First-principles data

cubic GaIrOsMn (#216) / GGA-PBEsol / PBEsol-calculated μ_0M_s: 0.00 T